First-principles data

PBE predicts that NaLaHfZrO6 in I-4 (remark: doubtful: the cell and its end members may not have kept one structure) has an energy of mixing from NaLaZr2O6 and NaLaHf2O6 in the I-42m structure of 0.218 meV/atom.